{"compound": "FeI2", "space_group": "P-3m1", "system": "sheet, 2 layers", "method": "LDA", "work function [eV]": 5.2}
{"compound": "NiPdSi2", "space_group": "P2_1, no. 4", "system": "(100) facet, slab thickness = 13.5 Å", "method": "GGA-PBEsol", "work function [eV]": 4.9}
{"compound": "Hf2VC3", "space_group": "C2/m", "system": "(100) surface, 20.3 Å film", "method": "GGA-PBE", "work function [eV]": 4.0}
{"compound": "CSTa2", "space_group": "R-3m, no. 166", "system": "(11-20) facet, slab thickness = 8.1 Å", "method": "GGA-PBE", "work function [eV]": 4.1}
{"compound": "BCTi2", "system": "(100)-oriented film, approximately 9 Å thick, indexed in the ordered unit cell, with Zr on the outermost Ti sites", "method": "GGA-PBEsol", "work function [eV]": 3.1}
{"compound": "Hf3S3Se5Ta", "space_group": "Pm, no. 6", "system": "nanosheet, 1 ML", "method": "LDA", "work function [eV]": 5.3}
{"compound": "Al3Ni", "space_group": "C2/m, no. 12", "system": "(010) facet, slab thickness = 5.6 Å", "method": "LDA", "work function [eV]": 4.4}
{"compound": "rhombohedral Sb", "space_group": "R-3m", "system": "(0001) surface, 11.0 Å film", "method": "GGA-PBEsol", "work function [eV]": 4.5, "experiment": "Sb (R-3m): work function 4.55 eV (polycrystal, preferred literature value)"}
{"compound": "C2WZr", "system": "(11-20)-oriented film, approximately 9 Å thick, indexed in the ordered unit cell, with Ti on the outermost W sites", "method": "LDA", "work function [eV]": 3.0}
{"compound": "AsGaTa", "space_group": "C2, no. 5", "system": "(001) facet, slab thickness = 11.3 Å", "method": "GGA-PBEsol", "work function [eV]": 4.2}
{"compound": "PtPdGe2", "space_group": "P21/m", "system": "(010) surface, 3.6 Å film", "method": "LDA", "work function [eV]": 5.1}
{"compound": "MoSi6W2", "space_group": "Fmmm, no. 69", "system": "(110) facet, slab thickness = 7.8 Å", "method": "GGA-PBEsol", "work function [eV]": 4.9}
{"compound": "CoCu", "space_group": "P-3m1, no. 164", "system": "(10-10) facet, slab thickness = 8.6 Å", "method": "GGA-PBEsol", "work function [eV]": 4.9}
{"compound": "C2SiZr", "space_group": "R3m, no. 160", "system": "(11-20) facet, slab thickness = 4.9 Å", "method": "PBE+rVV10L", "work function [eV]": 3.7}
{"compound": "ordered WGe0.5Si1.5", "space_group": "Amm2, no. 38", "system": "(010) facet, slab thickness = 4.6 Å", "method": "GGA-PBEsol", "work function [eV]": 4.7}
{"compound": "Ga3Li", "space_group": "Pm-3m, no. 221", "system": "(111) facet, slab thickness = 4.6 Å", "method": "GGA-PBEsol", "work function [eV]": 4.1}